crystal, symmetry, method, remark, orientationally averaged effective hole mass (harmonic average) [mₑ]
fcc xenon, Fm3̄m, rVV10, doubtful, 1.111